Computed values

r2SCAN gives Ca3Rh2Cu (P4/mmm) a states at the Fermi level per eV per atom of its element (Rh 4d) of 0.44, a states at the Fermi level per eV per atom of its element (Cu 3d) of 0.047 and a states at the Fermi level per eV per atom of its element (Ca 3d) of 0.21.
r2SCAN gives CoCu3La4 (No. 25) a states at the Fermi level per eV per atom of its element (La 5d) of 1.03, a states at the Fermi level per eV per atom of its element (La 4f) of 0.10, a states at the Fermi level per eV per atom of its element (Co 3d) of 0.46 and a states at the Fermi level per eV per atom of its element (Cu 3d) of 0.071.